DFT results

TM gives ScAgS2 (P-421m) a calculated VBM–CBM gap of 0.8 eV. HISS gives Ru₄GeSi₃ (R3) (P = 8 GPa) a calculated VBM–CBM gap of 0.9 eV. r²SCAN gives Cd2La2Sb2N (I4/mmm) a ΔE_f of -0.8 eV/atom. GGA-PBEsol predicts that ZrAu₂Ga (Fm-3m) has a lowest zone-center optical phonon frequency (negative if imaginary) of 86.15 cm-1. GGA-PBEsol gives Mg₂Hg₃Zn₃Se₈ (P3m1) (remark: without LO-TO splitting) a highest-frequency Γ mode without LO–TO splitting of 309 cm-1. r2SCAN0 predicts that BaMg₂As₂ (Fddd) has a calculated VBM–CBM gap of 2.3 eV. GGA-PBEsol predicts that NaLiTa₂S₄ (P-3m1) has a bulk modulus K of 90 GPa. BLYP predicts that θ-Al₂O₃ has a ⟨ε_∞⟩ of 3.044 and a direction-averaged n(0) of 1.745. Experiment gives Al2O3 (amorphous) an electronic permittivity of 3.2. Experiment gives Al2O3 (ruby, R-3c) a refractive index of 1.77 (ruby).